Simulation summary

Formula & Symmetry & System & Method & Remark & Ionization potential (IP) [eV] \\
\hline
monoclinic HfSSe & Cm & 2D sheet, 1 layer & vdW-DF3-opt2 & - & 5.99 \\
monoclinic ordered PtSe$_{1.4}$Te$_{0.6}$ & Cm & 2D sheet, 2 layers & r²SCAN+D3(BJ) & doubtful & 5.24 \\
tetragonal ordered Cd$_{0.6}$Zn$_{0.4}$S$_{0.6}$Te$_{0.4}$ & I-4m2 & (100)-oriented surface, 8.4 Å film & DFT-LDA & - & 5.36 \\
orthorhombic Ca$_2$ZnO$_3$ & Cmc2$_1$ & (110)-oriented surface, 11.2 Å film & DFT (r2SCAN) & doubtful: the cells may differ in a second way, such as a distortion that only some of them made, so their differences needn't come from the stated change & 3.61 \\
trigonal RbLiGeF$_6$ & P312 & (11-20)-oriented surface, 7.8 Å film & HISS+SOC & - & 9.18 \\
orthorhombic ordered PbSe$_{0.6}$Te$_{0.4}$ & Immm & (010)-oriented surface, 6.3 Å film & HISS+SOC & - & 4.69 \\
GaAl4N2As3 & R3m & (11-20) surface, 7.3 Å film & vdW-DF3-opt2 & doubtful: the cells may differ in a second way, such as a distortion that only some of them made, so their differences needn't come from the stated change & 5.22 \\
rhombohedral Ga$_4$AlN$_2$As$_3$ & R3m & (11-20)-oriented surface, 3.7 Å film & DFT (r2SCAN) & - & 5.74 \\